Computed values

r2SCAN+rVV10 run on ScTe2 in Immm finished: worst-axis ρ0λ = 221 ×10⁻¹⁶ Ω m²
DFT-r2SCAN run on La-Mg compound La4Mg in No. 87 finished: worst-axis ρ0λ = 17.4 ×10⁻¹⁶ Ω m²
DFT-r2SCAN run on HfTiRh in P4/mmm finished: worst-axis ρ0λ = 19.6 ×10⁻¹⁶ Ω m²
DFT-r2SCAN run on titanium niobium carbide (TiNb3C4) in No. 65 finished: worst-axis ρ0λ = 9.25 ×10⁻¹⁶ Ω m²
DFT-r2SCAN run on Pt2GeSi in No. 26 finished: worst-axis ρ0λ = 23.5 ×10⁻¹⁶ Ω m²
DFT-r2SCAN run on Ba-Rh-Ga compound Ba3Rh2Ga9 in No. 71 finished: worst-axis ρ0λ = 57.7 ×10⁻¹⁶ Ω m²
DFT-r2SCAN run on La-Y compound La5Y3 in No. 47 finished: worst-axis ρ0λ = 41.5 ×10⁻¹⁶ Ω m²
r2SCAN+rVV10 run on silver indium telluride (Ag5InTe6) in No. 12 finished: worst-axis ρ0λ = 26.8 ×10⁻¹⁶ Ω m²
r2SCAN+rVV10 run on calcium silver tin selenide (CaAgSn2Se4) in No. 10 finished: worst-axis ρ0λ = 45.9 ×10⁻¹⁶ Ω m²
DFT-r2SCAN run on Er-Ni-Al compound ErNiAl4 in No. 63 finished: worst-axis ρ0λ = 34.5 ×10⁻¹⁶ Ω m²
DFT-r2SCAN run on Ag-Au-Zn compound Ag2AuZn6 in No. 15 finished: worst-axis ρ0λ = 12.8 ×10⁻¹⁶ Ω m²
DFT-r2SCAN run on Sc2MgPt2 in Immm finished: worst-axis ρ0λ = 20.8 ×10⁻¹⁶ Ω m²
DFT-r2SCAN run on palladium germanide (Pd3Ge) in No. 140 finished: worst-axis ρ0λ = 60.8 ×10⁻¹⁶ Ω m²
DFT-r2SCAN run on V-Ni-Zn compound VNi6Zn in No. 123 finished: worst-axis ρ0λ = 24.5 ×10⁻¹⁶ Ω m², transport spin polarization Pt = -9 %
DFT-r2SCAN run on Ni6Ca2SiP in No. 166 finished: worst-axis ρ0λ = 39.7 ×10⁻¹⁶ Ω m²
DFT-r2SCAN run on Y-Rh-Sn compound Y2RhSn4 in No. 38 finished: worst-axis ρ0λ = 39.2 ×10⁻¹⁶ Ω m²
DFT-r2SCAN run on Ba-Sr-In compound Ba3Sr2In2 in No. 166 finished: worst-axis ρ0λ = 52.0 ×10⁻¹⁶ Ω m², transport spin polarization Pt = 55 %
DFT-r2SCAN run on Hf2Zn2Al in P4/mbm finished: worst-axis ρ0λ = 22.9 ×10⁻¹⁶ Ω m²
DFT-r2SCAN run on Y-Zr-Rh compound Y2Zr3Rh2 in No. 12 finished: worst-axis ρ0λ = 28.5 ×10⁻¹⁶ Ω m²
DFT-r2SCAN run on Ta-Cr-Ga compound Ta2Cr3Ga in No. 166 finished: worst-axis ρ0λ = 12.4 ×10⁻¹⁶ Ω m²
DFT-r2SCAN run on Sc-Co-Ag compound Sc4Co3Ag in No. 123 finished: worst-axis ρ0λ = 103 ×10⁻¹⁶ Ω m²
DFT-r2SCAN run on Mg-Ti-Sn compound Mg2TiSn in No. 123 finished: worst-axis ρ0λ = 61.7 ×10⁻¹⁶ Ω m²
DFT-r2SCAN run on palladium copper antimonide (Pd6CuSb) in No. 123 finished: worst-axis ρ0λ = 16.1 ×10⁻¹⁶ Ω m²
DFT-r2SCAN run on Sr-Ni-In compound SrNi2In5 in No. 71 finished: worst-axis ρ0λ = 25.1 ×10⁻¹⁶ Ω m²